{"compound": "zirconium tin selenide (Zr4SnSe10)", "space_group": "C2/m", "system": "ultrathin sheet, 1 layer", "method": "HSE06+D3", "ionization energy [eV]": 6.28}
{"compound": "rubidium scandium telluride (RbScTe2)", "space_group": "R-3m", "system": "(11-20)-oriented surface, 8.5 Å film", "method": "HSE06 hybrid DFT", "mean distance to the nearest neighbour [Å]": 3.031, "distance between the film's outermost nuclei [Å]": 7.260, "shortest distance between two atoms [Å]": 2.776}
{"compound": "Nb3Ni2", "space_group": "I4/mmm", "method": "OFR2", "density of states within about 0.2 eV of the Fermi level [states/eV per atom]": 0.937}
{"compound": "(11-20)-oriented I1 K1 O6 Pt1 surface", "space_group": "P312", "system": "7.8 Å film", "method": "r2SCAN meta-GGA", "surface energy [J/m2]": 1.15}